## hydroxylated monoclinic ZrO2(-111), with 4.5 bridging OH per nm², surface Zr atom (bonded to 6 O, and to Cl of the adsorbate; 1.5 Å below the adsorbate-free surface's top heavy atom) beside intact adsorbed MoO2Cl2, coverage 0.75 per nm²
PBEsol ΔSCF on r2SCAN+rVV10 geometries results
remark: its lab check passed, but had no case like this; a bond of the surface opens; less sure for a transition metal in a compound
zirconium 3d5/2 core-electron binding energy shift (ΔCEBE) from the same level in the substrate: 0.11 eV